First-principles data

crystal, system, method, remark, net s spin on the atom (in its PAW sphere) [electrons], net p spin on the atom (in its PAW sphere) [electrons], net d spin on the atom (in its PAW sphere) [electrons]
amorphous InGaZnO4 of low density (5.53 g/cm³), "Zn atom (neighbours O at 1.86, 1.96 and 2.04 Å; nearest metal Ga at 2.76 Å; 2.26 Å from the defect) at an O vacancy with one H 2.6 Å away (charge 0; as H on metal; the missing O was bonded to 1 Ga and 3 Zn; the metals nearest to the vacant site are Ga at 2.0 Å, Zn at 2.3 Å, Zn at 2.6 Å, Zn at 2.8 Å and Zn at 3.3 Å)", r2SCAN meta-GGA, a learned potential made the glass; the structure isn't a minimum in HSE06; it may ionize in a larger cell; this form is never the stable one in HSE06, 0.030, 0.023, 0.007